DFT results

crystal	functional	lower principal misfit strain (positive if stretched) (against its own bcc (110)) [%]	higher principal misfit strain (positive if stretched) (against its own bcc (110)) [%]	biaxial misfit strain (positive if stretched) (against fcc (111) at the same volume per atom) [%]
coherent epitaxial W film on Pd(111)	r2SCAN+rVV10	-13.0	6.6	-2.3
coherent epitaxial Ta film on Al(111)	r2SCAN+rVV10	-14.4	4.9	-3.9